DFT results

According to DFT-HSE06, SrPd6Si4 in No. 187 has an electronic DOS in a window of about ±0.4 eV centered on the Fermi energy of 0.300 states/eV per atom.
At the HSE12 level, TaIr in No. 51 shows an electronic DOS in a window of about ±0.4 eV centered on the Fermi energy of 0.572 states/eV per atom.
At the DFT-r2SCAN level, a neutral interstitial H atom (H_i) in Y5Ge3 in No. 69 (32-atom simulation cell) shows an electronic DOS in a window of about ±0.4 eV centered on the Fermi energy of 0.838 states/eV per atom.
At the DFT-r2SCAN level, a substitutional Na impurity at the Pt site (Na_Pt) in 1T-platinum ditelluride (1 out of 9) (remark: doubtful: it relaxed to a cell whose proportions differ from the given one's by over 8%) shows an electronic DOS in a window of about ±0.4 eV centered on the Fermi energy of 0.426 states/eV per atom.
According to SCAN, Pd substituting for Ag in W4Ag in I4/m (1 in 5) has an electronic DOS in a window of about ±0.4 eV centered on the Fermi energy of 0.756 states/eV per atom.
At the DFT-r2SCAN level, a substitutional Ag impurity at the Ti site (Ag_Ti) in TiNb2C2 in No. 15 (1 out of 6) shows an electronic DOS in a window of about ±0.4 eV centered on the Fermi energy of 0.442 states/eV per atom.
At the HISS level, a neutral Co-site vacancy (V_Co) in W2Ru3Co3 in No. 187 (24-atom simulation cell) shows an electronic DOS in a window of about ±0.4 eV centered on the Fermi energy of 0.375 states/eV per atom.
According to DFT-PBEsol, a substitutional Bi impurity at the Os site (Bi_Os) in ZnOsF6 in No. 148 (1 out of 4) has an electronic DOS in a window of about ±0.4 eV centered on the Fermi energy of 0.363 states/eV per atom, a spin polarisation of the electronic states near the Fermi level of -99.78 %, a net spin magnetisation per cell of 7 Bohr magnetons and a maximum spin magnetic moment on a single atom of 1.294 Bohr magnetons.
According to DFT (LDA), neutral interstitial Cu (Cu_i) in BaCu2O3 in No. 65 (36-atom simulation cell) has an electronic DOS in a window of about ±0.4 eV centered on the Fermi energy of 0.312 states/eV per atom.
According to DFT-HSE06, a neutral interstitial B atom (B_i) in Ti5Mo3 in No. 25 (32-atom simulation cell) has an electronic DOS in a window of about ±0.4 eV centered on the Fermi energy of 0.903 states/eV per atom.
According to OFR2, a neutral Au-site vacancy (V_Au) in ZrNiAuAl in No. 187 (32-atom simulation cell) has an electronic DOS in a window of about ±0.4 eV centered on the Fermi energy of 0.536 states/eV per atom.
According to DFT-HSE06, a substitutional La impurity at the Y site (La_Y) in Y2AgNi3Ge4 in No. 21 (1 out of 6) has an electronic DOS in a window of about ±0.4 eV centered on the Fermi energy of 0.338 states/eV per atom.
According to HSE06+D3(BJ), a neutral S vacancy in HfTaSSe3 in P3m1 (24-atom cell) has an electronic DOS in a window of about ±0.4 eV centered on the Fermi energy of 0.154 states/eV per atom.
At the r2SCAN+SOC level, GdCoC in No. 131 shows an electronic DOS in a window of about ±0.4 eV centered on the Fermi energy of 0.492 states/eV per atom, a maximum spin magnetic moment on a single atom of 6.721 Bohr magnetons and a maximum absolute local orbital moment of 0.027 Bohr magnetons.
At the HSE03 level, Sr2Pd4Sn3As in No. 115 shows an electronic DOS in a window of about ±0.4 eV centered on the Fermi energy of 0.440 states/eV per atom.
According to DFT (LDA), a substitutional Pb impurity at the In site (Pb_In) (next to 2 Hg and 4 Te) in In2HgTe2 in No. 2 (1 out of 12) has an electronic DOS in a window of about ±0.4 eV centered on the Fermi energy of 0.353 states/eV per atom.
According to DFT-r2SCAN, V substituting for Ta (site 1 of 2) in HfTa3C4 in I4/mmm (1 in 12) has an electronic DOS in a window of about ±0.4 eV centered on the Fermi energy of 0.291 states/eV per atom.
At the DFT (LDA) level, a neutral C interstitial in Zr8CO3 in C2/m (36-atom cell) shows an electronic DOS in a window of about ±0.4 eV centered on the Fermi energy of 0.581 states/eV per atom.
At the DFT-PBEsol level, a neutral Hf-on-Ga antisite in Hf3GaC in Cmcm (30-atom cell) shows an electronic DOS in a window of about ±0.4 eV centered on the Fermi energy of 0.556 states/eV per atom.
At the DFT-r2SCAN level, MnCoPd3Ni3 in P4mm (remark: doubtful) shows an electronic DOS in a window of about ±0.4 eV centered on the Fermi energy of 0.762 states/eV per atom.
According to r2SCAN+SOC, PdAu6 in No. 123 has an electronic DOS in a window of about ±0.4 eV centered on the Fermi energy of 0.294 states/eV per atom.
According to DFT-PBEsol, a neutral Mo-site vacancy (V_Mo) in Mo3Cr in No. 223 (32-atom simulation cell) has an electronic DOS in a window of about ±0.4 eV centered on the Fermi energy of 0.852 states/eV per atom.
According to WC, a neutral Au-site vacancy (V_Au) (site 2 of 3) in Sr2Au4AlSn3 in No. 115 (30-atom simulation cell) has an electronic DOS in a window of about ±0.4 eV centered on the Fermi energy of 0.431 states/eV per atom.
According to r2SCAN+SOC, Sc2Ir5B4 in No. 69 has an electronic DOS in a window of about ±0.4 eV centered on the Fermi energy of 0.295 states/eV per atom.